First-principles data

1. InGaZnO4 (amorphous), In atom (bonded to 6 O; 3.80 Å from the defect) at interstitial H (charge -1; as H on metal; nearest metals In at 1.7 Å, Ga at 2.4 Å, In at 2.6 Å, In at 3.1 Å and In at 3.2 Å): LAK on r2SCAN geometries (remark: such values missed their lab check, which had only other elements; a learned potential made the glass; usually not the lowest form at this charge) nuclear quadrupole interaction constant C_Q(¹¹⁵In) -114 MHz